Calculated properties

| Compound | Symmetry | Functional | Computed energy gap [eV] |
|---|---|---|---|
| 1T-LiTiS2 | P-3m1 | PBEsol+DMFT | 0.0 |